[r²SCAN+rVV10] otherwise hydrogen-saturated 2×1 silicon (001) surface, band of the symmetric Si-H stretch of SiH2 bonded to Cl and Sn (one mode per cell) at the reacting site after the step SiH2Cl2(g) → SiH2Cl* + Cl* (at the two atoms of one dimer (bare Si and bare Sn)), slab model with a cell area of 2.4 nm² (remark: the product may have lower forms): average length of the stretching bonds = 1.482 Å, longitudinal interatomic force constant (Cartesian IFC) of the bond = 17.0 eV/Å²
[rev-vdW-DF2] hydroxylated alpha-Al₂O₃ (0001) carrying 15.3 × 10¹⁴ bridging OH/cm², band of the O-H stretch of hydrogen-bonded OH bonded to two Al (the lower in wavenumber of 2 such; one mode per cell) at the reacting site after the step O-H* + SiMe3(NMe2) → O-SiMe3* + HNMe2, slab model with a cell area of 1.4 nm² (remark: the product may have lower forms): average length of the stretching bonds = 0.976 Å